Computed values

Task: estimate the r²SCAN result for ScInAl<sub>2</sub>N<sub>4</sub> (R-3m).
Answer: formation energy -1.17 eV/atom

Q: What does r2SCAN+SOC give for PtZn<sub>2</sub>Al (P4/mmm) (remark: doubtful: it includes the strain energy of another functional's geometry)?
A: The formation energy is -0.45 eV/atom.

Q: What does TM give for LaY<sub>2</sub>Cu (P4/mmm)?
A: The formation energy is -0.04 eV/atom.

Task: estimate the PET-OMAD-S (machine-learned potential) result for ZnHg<sub>3</sub>S<sub>4</sub> (Amm2).
Answer: formation energy -0.30 eV/atom

Task: estimate the HSE result for ScZnIn (F-43m).
Answer: formation energy -0.36 eV/atom

Task: estimate the r²SCAN result for Zr<sub>2</sub>InC (R3m).
Answer: formation energy -0.84 eV/atom

Task: estimate the r²SCAN result for Zr<sub>3</sub>Si (I4/mmm).
Answer: formation energy -0.34 eV/atom
Experimentally, Zr3Si (P42/n) has a formation enthalpy of -52 kcal/mol (single crystal, 298.15 K).

Task: estimate the PET-OMAD-S (machine-learned potential) result for KInSe<sub>2</sub> (P-3m1).
Answer: formation energy -0.85 eV/atom